Computed values

Q: What does r2SCAN+rVV10 give for an F atom (bonded to C) of intact adsorbed CF on bare Ir(111) (coverage 0.98 per nm²)?
A: The bonded F–C distance is 1.32 Å and the vertical distance above the highest heavy atom of the adsorbate-free surface is 2.6 Å.

Q: What does r2SCAN+rVV10 give for an F atom (bonded to C; one of 6 alike) of intact adsorbed hexafluoroacetylacetone (enol) on bare Si0.5Ge0.5(100), with buckled dimers (p(2×2)) (coverage 0.82 per nm²) (remark: one random arrangement of the alloy)?
A: The bonded F–C distance is 1.34 Å and the vertical distance above the highest heavy atom of the adsorbate-free surface is 3.8 Å.

Task: estimate the r2SCAN+rVV10 result for an F atom (bonded to C, and to Mo of the surface; one of 3 alike) of intact adsorbed hexafluorobutadiene on Mo(110), with half a layer of O in threefold hollows (2×1) (coverage 0.89 per nm²) (remark: a bond of the surface opens).
Answer: bonded F–C distance 1.43 Å, d(F–Mo_surf) 2.37 Å and vertical distance above the highest heavy atom of the adsorbate-free surface 1.2 Å

Task: estimate the r2SCAN+rVV10 result for an F atom (bonded to C of the surface) of reacted F2 (split into CH3F (with CH3 from the slab, with no bond to the surface) and F (on Si)) on CH3-functionalized α-cristobalite SiO2(101) with 4.9 Si–CH3 sites/nm² (adsorbed at a surface density of 0.61 × 10¹⁴ per cm²) (remark: other products may be lower).
Answer: d(F–C_surf) 1.40 Å and vertical distance above the highest heavy atom of the adsorbate-free surface 1.6 Å

Task: estimate the r2SCAN+rVV10 result for an F atom (in C4F5; bonded to C, and to Ru of the surface) of reacted hexafluorobutadiene (split into F (on Ru) and C4F5 (on O and Ru)) on Ru(0001) slab with an ordered (2×2) overlayer of O adatoms in threefold hcp positions (¼ monolayer) (adsorbed at a surface density of 0.99 × 10¹⁴ per cm²) (remark: other products may be lower).
Answer: bonded F–C distance 1.45 Å, d(F–Ru_surf) 2.26 Å and vertical distance above the highest heavy atom of the adsorbate-free surface 1.0 Å

Q: What does r2SCAN+rVV10 give for an F atom (bonded to C, and to Al of the surface) of intact adsorbed octafluorocyclobutane on bare α-Al2O3(0001) (coverage 0.73 per nm²)?
A: The bonded F–C distance is 1.38 Å, the d(F–Al_surf) is 2.06 Å and the vertical distance above the highest heavy atom of the adsorbate-free surface is 2.2 Å.

Task: estimate the r2SCAN+rVV10 result for an F atom (in C2F3O2; bonded to C, and to Zr of the surface) of reacted CF3COOH (split into C2F3O2 (on Zr) and H (on O)) on hydroxylated monoclinic ZrO2(-111), with 4.5 bridging OH per nm² (coverage 0.75 per nm²) (remark: other products may be lower).
Answer: bonded F–C distance 1.38 Å, d(F–Zr_surf) 2.59 Å and vertical distance above the highest heavy atom of the adsorbate-free surface 0.9 Å

Task: estimate the HSE06 at r2SCAN's lattice result for the (F_i–B_Si) defect complex in 4H-carborundum (4H polytype, charge state 0, point group Cs) (remark: the structure may be metastable in r2SCAN).
Answer: fluorine–carbon bond distance in the defect center 1.461 Å and boron–fluorine bond distance in the defect center 1.515 Å

Q: What does r2SCAN+rVV10 give for an F atom (bonded to C; one of 5 alike) of intact adsorbed hexafluoroacetylacetone (enol) on a-HfO2 functionalized with OH at 6.7 groups/nm² (adsorbed at a surface density of 0.84 × 10¹⁴ per cm²) (remark: one small patch, and a learned potential made the glass; at best metastable, as a reacted form is lower; a bond of the surface opens)?
A: The bonded F–C distance is 1.35 Å and the vertical distance above the highest heavy atom of the adsorbate-free surface is -0.2 Å.